MACE-MPA-0 (machine-learned potential) run on cubic PtCuIn (F-43m, cubic) finished: E_form = -0.13 eV per atom
DFT (PBE) run on S (P3221) (remark: without LO-TO splitting) finished: highest optical phonon frequency at Γ = 487 cm-1 [measured: S (orthorhombic (rhombic), Fddd): highest zone-centre phonon 477 cm⁻¹ (100 K, Raman-active Ag internal mode, Raman scattering)]